First-principles data

r²SCAN+U run on Sr2NiV11O22 (Pm, no. 6) finished: V_zz at the Ni nucleus = 3.81 ×10²¹ V/m², Ni quadrupolar asymmetry parameter η_Q = 0.62, magnitude of C_Q(Ni) = 14.9 MHz, highest NQR transition frequency for Ni = 7.93 MHz
DFT-r2SCAN run on RbNaRuO3 (C2/c, no. 15) finished: m_e* = 4.00 m₀
DFT-r2SCAN run on Hf2ZrNi4Ge2Si2 (Immm, no. 71) finished: C11 = 321 GPa, C12 = 122 GPa, C13 = 99.3 GPa, C22 = 309 GPa, C23 = 92.0 GPa, C33 = 349 GPa
DFT-r2SCAN run on LaIrCuAl5 (Imm2, no. 44) finished: C11 = 175 GPa, C12 = 70.7 GPa, C13 = 49.1 GPa, C22 = 188 GPa, C23 = 77.9 GPa, C33 = 164 GPa
r²SCAN+rVV10 run on Cs3AmO2Cl4 (C2/c, no. 15) finished: V_zz at the O nucleus = 3.90 ×10²¹ V/m², O quadrupolar asymmetry parameter η_Q = 0.02, magnitude of C_Q(O) = 2.41 MHz, highest NQR transition frequency for O = 0.724 MHz
DFT-r2SCAN run on YRuIrP2 (I-4m2, no. 119) finished: average Bader volume per Y atom = 14.0 Å3, average Bader volume per Ru atom = 15.7 Å3, average Bader volume per Ir atom = 18.1 Å3, average Bader volume per P atom = 14.8 Å3
DFT-r2SCAN run on Ti11Co4Al9 (Cmmm, no. 65) finished: Ti 3d projected DOS at the Fermi level (states/eV per Ti atom) = 0.74, Co 3d projected DOS at the Fermi level (states/eV per Co atom) = 0.30, Al 3p projected DOS at the Fermi level (states/eV per Al atom) = 0.12
r²SCAN+U run on MgFe2Mo2O8Cl2 (C2/m, no. 12) finished: minimum molybdenum–oxygen bond distance d_min = 1.74 Å, minimum iron–oxygen bond distance d_min = 2.01 Å, minimum magnesium–oxygen bond distance d_min = 2.06 Å, minimum magnesium–chlorine bond distance d_min = 2.51 Å
DFT-r2SCAN run on Ba7Al4Sn9 (Fmm2, no. 42) finished: ρλ figure of merit along the worst transport axis = 127 ×10⁻¹⁶ Ω m²
DFT-r2SCAN run on YRh2Ir (R-3m, no. 166) finished: Drude plasma frequency = 3.41 eV, square root of the mean-square Fermi velocity = 3.02 ×10⁵ m/s, resistivity–mean free path product (ρλ) = 13.8 ×10⁻¹⁶ Ω m², smallest principal plasma frequency = 3.24 eV, maximum Drude plasma frequency = 3.49 eV, product of resistivity and electron mean free path along the most favourable axis = 13.6 ×10⁻¹⁶ Ω m²
r²SCAN+rVV10 run on K2Ag3Br8 (C2/m, no. 12) finished: mean net atomic charge of K from Bader analysis = 0.86 e, mean net atomic charge of Ag from Bader analysis = 0.65 e, mean net atomic charge of Br from Bader analysis = -0.46 e
DFT-r2SCAN run on Co2CrS4 (Imma) finished: calculated minimum direct band gap = 0.45 eV
DFT-HSE06 run on Cu3AsS3 (C2/c) finished: calculated minimum direct band gap = 2.11 eV, bandgap calculated with spin–orbit coupling (SOC) = 1.80 eV; vs measured: Cu3AsS3 (I-43m): band gap 1.0 eV (approximate)
DFT-r2SCAN run on Fr3Cm(PO4)2 (P-3m1, no. 164) finished: conduction-band density-of-states effective mass = 25 m₀, N_C (300 K) = 3.1e+21 per cm³, spacing of the two lowest conduction bands in the spin channel of the CBM = 0.18 eV, hole mass = 11 m₀, m_dh* = 11 m₀, effective density of states in the valence band at 300 K = 8.9e+20 per cm³
DFT-HSE06 run on C22H32N2NiO10 (P1, no. 1) finished: calculated band gap = 4.5 eV
r²SCAN+U run on Pr2NiZrO6 (P21/c, no. 14) finished: total moment (4f moments not included) = 0.00 μB per formula unit
DFT-r2SCAN run on Sr2Pt4In3Ge (P-4m2) finished: minimum platinum–germanium bond distance d_min = 2.62 Å, minimum platinum–indium bond distance d_min = 2.62 Å, minimum strontium–platinum bond distance d_min = 3.42 Å
DFT-r2SCAN run on MgMnPtO6 (P-31c, no. 163) finished: bulk modulus B_0 = 202 GPa
DFT-r2SCAN run on La2Pt3CuP4 (P-4m2, no. 115) finished: mean atomic volume = 18 Å³ per atom
r²SCAN with spin–orbit coupling run on Ba4MgSi2N6 (Fddd) finished: magnitude of the valence-band spin splitting = 0.00 meV, valence-band linear Rashba/Dresselhaus spin-splitting coefficient = 0.00 eV Å, energy separation of the spin-split conduction bands = 0.00 meV, conduction-band spin-splitting constant α = 0.00 eV Å
DFT-r2SCAN run on Ba2Pt3AgZn4 (P-4m2) finished: Drude plasma frequency = 3.89 eV, square root of the mean-square Fermi velocity = 5.88 ×10⁵ m/s, resistivity–mean free path product (ρλ) = 20.9 ×10⁻¹⁶ Ω m², smallest principal plasma frequency = 2.92 eV, maximum Drude plasma frequency = 4.30 eV, product of resistivity and electron mean free path along the most favourable axis = 17.4 ×10⁻¹⁶ Ω m²
DFT-r2SCAN run on CaRhGeSi2 (I4mm, no. 107) finished: minimum rhodium–silicon bond distance d_min = 2.35 Å, minimum rhodium–germanium bond distance d_min = 2.45 Å, minimum calcium–germanium bond distance d_min = 3.09 Å
r²SCAN+U+rVV10 run on BaMoCl6 (R-3) finished: heat of formation = -1.7 eV/atom
DFT-r2SCAN run on ScFeRu2C (P4/mmm) finished: V_zz at the Ru nucleus = -5.68 ×10²¹ V/m², Ru quadrupolar asymmetry parameter η_Q = 0.34, magnitude of C_Q(Ru) = 63.2 MHz, highest NQR transition frequency for Ru = 18.5 MHz, V_zz at the C nucleus = -0.15 ×10²¹ V/m², C quadrupolar asymmetry parameter η_Q = 0.00